| Compound | Space group | System | Theory | Remark | Result |
|---|---|---|---|---|---|
| bond-breaking step HCOOH* → HCOO* + hydrogen adatom on ruthenium (10$\bar{1}$5) with a preadsorbed C$_{2}$H$_{5}$ density of 5.9 nm⁻² | - | slab cell with a surface area of 1.35 nm² | harmonic transition-state theory on optB88-vdW//rev-vdW-DF2 | the same calculation in rev-vdW-DF2 missed its lab check on clean surfaces' barriers; the layer rearranges into a lower form than its reference; the layer rearranges into a higher form than its reference, and a lower one may exist; the layer has a lower arrangement that the search missed; the search may have missed a lower arrangement of the layer | log10 of the backward rate constant in s⁻¹ (300 °C, per site at unit coverages) 2.9 |
| Al diffusion along the coincidence interface of Cu(111) with bcc Ta(110) | - | coincidence lattice with 14:10 surface cells, θ = 10.2°, ε(Ta) = 3.1%, -2.7% | RPBE | the same calculation in r2SCAN missed its lab check; an idealized interface; may depend on the cell's width | migration barrier of the pair of substitutional Al and a vacancy on Cu sites (along [-101]) 0.91 eV; migration barrier of the pair of substitutional Al and a vacancy on Cu sites (along [1-21]) 0.91 eV |
| Si(111) with each top Si singly capped by OH, 2.6 OH per nm² of which are replaced by Cl | - | removal of one surface atom as SiCl2(g), 1.15 nm² slab cell | RPBE//r2SCAN+rVV10 | not checked against measurements; an upper bound | removal energy (at the easiest site found, with any ligands taken from the surface) 4.26 eV |
| zinc-blende Si$_{0.5}$Ge$_{0.5}$ | F$\bar{4}$3m | silver atom occupying a silicon lattice site, an ordered alloy, charge -2, spin 1/2, about C1 symmetry, nucleus: Si with 4 Ge at 2.39 to 2.41 Å, 6.06 Å from the atom with the most spin | r2SCAN on HSE06 geometries | the isotropic part lacks core polarization | isotropic ²⁹Si hyperfine coupling a -22.2 MHz; axial ²⁹Si hyperfine coupling b (A∥ = a + 2b) -3.24 MHz |
| cubic Sc2O3 | Ia-3 | As on O's site | r²SCAN | - | Bader charge of the As atom (defect charge +7) 2.76 e |
| the reaction Mo((CH3)3CN)2Cl2* → Mo(CH3C(CH2)(CH3)N)((CH3)3CN)Cl2* + H* on Mo(110) precovered with 14.3 Zn per nm² | - | 1.75 nm² cell | r2SCAN+rVV10//rev-vdW-DF2 | the same calculation in rev-vdW-DF2 missed its lab check on clean surfaces' barriers; an adsorbed state may be short-lived | activation barrier from the adsorbed reactant 1.74 eV |
| otherwise H-covered Ge(110) | - | gain peak (mostly the Ge-H stretch of GeH bonded to two Ge) in the infrared difference spectrum (after less before, reacting groups only, field normal to the surface, 20 cm-1 line width) of the step GeH3* → GeH* + H2(g) (at two bonded surface atoms (Ge-GeH3 and Ge-H)), 1.4 nm² cell | r2SCAN+rVV10 | not checked against measurements; the product may have lower forms | infrared intensity gained (per cell, as that of one line of the same height) 6.5 km/mol |
| amorphous In-Ga-Zn oxide (In:Ga:Zn = 2:3:1) | - | Ga atom (neighbours O at 1.84, 1.85 and 1.85 Å; H at 1.61 Å; nearest metal Ga at 3.08 Å; 1.61 Å from the defect) at an O vacancy holding two H (charge 0; as two H on metals; the missing O was bonded to 1 In and 2 Ga; nearest metals Ga at 1.8 Å, In at 2.2 Å, Ga at 2.4 Å, Ga at 3.4 Å and Ga at 3.8 Å) | r²SCAN | such values missed their lab check; a learned potential made the glass | quadrupole coupling C_Q of ⁷¹Ga 7.1 MHz; field-gradient asymmetry η 0.37 |
| aqueous cleavage of the Ge-Ge bond of GeH-Ge at a corner of a ten-atom cage cut from germanium and capped with H, as on a (111) face (a cluster model of germanium) by water | - | in neat water with 3 additional explicit waters, direct route without adduct formation | ωB97M-V/C-PCM//B3LYP-D4 | this method missed its lab check | Gibbs energy of the reactant complex relative to the separated reactants (25 °C) 30.9 kJ/mol; Gibbs energy of the intermediate relative to the separated reactants (with the bond broken and a new group on the center, 25 °C) 159.9 kJ/mol; Gibbs energy of the second transition state relative to the separated reactants (H transfer, 25 °C) 170.5 kJ/mol; Gibbs energy of the product complex relative to the separated reactants (25 °C) 68.4 kJ/mol |
| hydroxylated anatase TiO$_{2}$(001) slab with 4.7 terminally bound OH per nm² of surface | - | O atom (bonded to H and O, and to Ti of the surface) of intact adsorbed H2O2, areal coverage of 0.78 per square nanometer | r2SCAN on r2SCAN+rVV10 geometries | the real surface's full reconstruction is left out | Bader charge of O (ground state) -0.67 e |
| Fe_Zr defect in a free-standing 1T-ZrS$_{2}$ monolayer | - | - | HSE | a hybrid suits the metal reservoir poorly; not checked against measurements | formation energy when neutral (from bcc Fe and hcp Zr) 5.20 eV |
| β-Si3N4 | P63/m | Tc on Si's site, charge +1, spin 1, about Cs symmetry, nucleus: Si with 4 N at 1.72 to 1.75 Å, 3.09 Å from the atom with the most spin, mean of 2 alike | r2SCAN on HSE06 geometries | - | net spin on the atom (in its Voronoi cell) 0.011 electrons |
| Ti at the coincidence interface of Cu(111) with O-terminated α-Al2O3(0001) | - | one solute atom per 0.72 nm², matched at 13:4 surface cells, rotated by 13.9°, Al2O3 strained by -4.2% and -4.2% | r²SCAN | not checked against measurements; an idealized interface, with no sites tried inside the Al2O3; a lower, rearranged form isn't counted; may depend strongly on the coverage; the host has moments that may be an artifact; the fracture surfaces are metastable; the conductor would break within itself first; the bare oxygen-rich face may have a lower form | free-surface segregation energy from a substitutional site in bulk Cu (negative if bound) (solute on the Cu fracture surface) -0.69 eV |
| (101) face of alpha-cristobalite SiO$_{2}$ carrying 4.9 hydroxyls per square nanometre as single silanols | - | Cl atom (in BCl; bonded to B; accepting an H bond from O) of the adsorbed product of the step O-H* + O-BCl2* → (O)2BCl* + HCl (earlier: BCl3 binds at O-H and loses Cl as HCl), areal coverage of 0.61 per square nanometer | HSE06 ΔSCF on r2SCAN+rVV10 geometries | its lab check passed, but had no case like this; the product may have lower forms | core-level Cl 2p3/2 binding energy (from the vacuum level of the adsorbate-free surface, calibrated to one measured line) 205.88 eV |
| Nb$_{2}$N | P$\bar{3}$1m | carbon interstitial, another low-lying site, C displaces N and occupies its site, adjacent to 6 Nb (host N off the lattice sites), 0.03 Å from the nearest ideal N site | PBEsol on rescaled r2SCAN geometries | not checked against measurements; the lowest interstitial has a host atom off its site, which may take a high barrier to reach | relative energy (above r2SCAN's most stable site, which has C next to 6 Nb, host N displaced off the lattice sites; without zero-point energy) 0.07 eV |
| gas-phase dissociative electron attachment e⁻ + Y(NH2)(NMe2)2 → Y(NH2)(NMe2)⁻ + NMe2 | - | - | B2GP-PLYP-D3(BJ)//ωB97X-D3(BJ) | not checked against measurements | thermochemical threshold energy at 0 K 2.88 eV |
| sapphire (Al$_{2}$O$_{3}$) | - | complex formed by an oxygen monovacancy and a magnesium atom occupying an aluminum lattice site, spin magnetic moments of 1 and 0 μB in charge states 0 and -1, respectively | DD-r2SCAN | - | mass-weighted displacement ΔQ between the charge states (0/-1) 1.75 amu^½ Å; largest displacement of an atom between the charge states (0/-1) 0.22 Å |
| homogeneous gas reaction WO$_{2}$Cl$_{2}$ + SiCl$_{3}$ → WO$_{2}$Cl + SiCl$_{4}$ (abstraction route) | - | - | ωB97X-D3(BJ) | - | reaction entropy at 298 K and 1 bar -4.0 J/(mol K); zero-point contribution to the reaction enthalpy 0.2 kJ/mol |
| single V adatom supported on a WSe$_{2}$ monolayer sheet | - | - | r2SCAN+rVV10 | - | distance to the nearest Se atom (at the easiest hop's saddle) 2.55 Å; height above the clean surface's outermost atom (at the easiest hop's saddle) 1.91 Å; Bader charge (at the easiest hop's saddle) 0.55 e; magnitude of its Hirshfeld spin moment (at the easiest hop's saddle) 3.98 μB |
| pristine (11$\bar{2}$0) facet of AlN | - | reaction N2H4(g) → N2H3* + H* (dissociative adsorption; N2H3 goes to the Al atom and H to the N atom) at two bonded surface atoms (bare Al and bare N), A$_{cell}$ = 1.07 nm² | transition-state theory on RPBE//r2SCAN+rVV10 | r2SCAN+rVV10 missed its lab check on barriers | log10 of the rate of crossing the barrier in s⁻¹ (from the gas at 1 Torr, per free site, 1100 °C) 1.6; log10 of the rate of crossing the barrier in s⁻¹ (from the gas at 1 Torr, per free site, 1350 °C) 1.7; log10 of the rate of crossing the barrier in s⁻¹ (from the gas at 1 Torr, per free site, 1600 °C) 1.8; log10 of the rate constant of crossing the barrier in s⁻¹ (from the adsorbed state, 1100 °C) 8.7; log10 of the rate constant of crossing the barrier in s⁻¹ (from the adsorbed state, 1350 °C) 9.5; log10 of the rate constant of crossing the barrier in s⁻¹ (from the adsorbed state, 1600 °C) 10.1 |
| amorphous indium-zinc oxide (1:5 In:Zn) | - | O atom (bonded to 4 Zn at 1.91 to 2.26 Å), pristine structure from quench run 5 | r2SCAN with semicore states | such values missed their lab check; a learned potential made the glass | quadrupole coupling C_Q of ¹⁷O -2.06 MHz |
| amorphous indium-gallium oxide (1:1 In:Ga) | - | Ga atom (bonded to 5 O at 1.86 to 2.12 Å), pristine structure from quench run 5 | r2SCAN with semicore states | such values missed their lab check; a learned potential made the glass | quadrupole coupling C_Q of ⁷¹Ga -18.5 MHz |
| (110)-stacked superlattice of perovskite-structured BaTiO$_{3}$ and BaSnO$_{3}$ | - | repeating sequence of 2 then 2 cation planes, unstressed cell | GGA-PBEsol | not checked against measurements | energy relative to 0.5 perovskite BaTiO3 + 0.5 perovskite BaSnO3 0.3 meV per formula unit |
| reaction Ru(tmm)(CO)3* → Ru(CO)3* + tmm* on Al-terminated RuAl(100) precovered with 5.0 C2H5 per nm² | - | 1.61 nm² cell, tmm: trimethylenemethane | harmonic transition-state theory on r2SCAN+rVV10//rev-vdW-DF2 | the same calculation in rev-vdW-DF2 missed its lab check on clean surfaces' barriers; DFT didn't follow the whole path; may be too fast, as any rise to the separated fragments isn't counted | log10 of the forward rate constant in s⁻¹ (200 °C) -6.9; log10 of the forward rate constant in s⁻¹ (300 °C) -3.9; log10 of the forward rate constant in s⁻¹ (400 °C) -1.8; log10 of the reaction probability per collision from the gas (300 °C, if the layer doesn't block it) -17.7 |